Simulation summary

[HISS] WPt9Cu2 in P4/mmm, neutral Pt vacancy (site 1 of 4), 48-atom cell: D(E) averaged from about 0.4 eV below to about 0.4 eV above EF = 0.558 states/eV per atom
[N12] Ba3Al2Sn3 in P21/m, neutral Ba vacancy (12-fold site), 32-atom cell, from the pure elements (remark: doubtful: it includes the strain energy of another functional's geometry): energy of formation = 2.4 eV
[HSE12s] Mg4In4Sn intermetallic in I4/mmm, No. 139, neutral In-on-Mg antisite (In(Mg)), 27-atom cell: D(E) averaged from about 0.4 eV below to about 0.4 eV above EF = 0.363 states/eV per atom
[DFT (r2SCAN)] BSe, neutral B vacancy (V(B)) in a sheet, 36-atom cell, B-rich: energy of formation = 2.2 eV
[hybrid DFT (HSE06)] RuRh4 intermetallic in R-3m, No. 166, (10-11) surface, 6.9 Å film: calculated bandgap = 0.0 eV
[TM] NiCu2Sn4 intermetallic in C2/m, No. 12: calculated bandgap = 0.0 eV
[DFT-PBEsol] PdAs2O6 in P-31m, No. 162: mean atomic volume = 11 Å³/atom
[DFT-PBEsol] cadmium zinc telluride CdZn3Te4 in P-4m2, No. 115, neutral Cd vacancy (V(Cd)), 32-atom cell, from the pure elements: energy of formation = 2.1 eV